First-principles data

With r²SCAN, we obtain for the V_Nb–He complex in NbAl3 [I4/mmm, No. 139] (helium with 12 Al in its first coordination shell) a shortest He-Al distance of 2.64 Å and a distance of He from the nearest ideal Nb site (a vacated one) of 0.00 Å.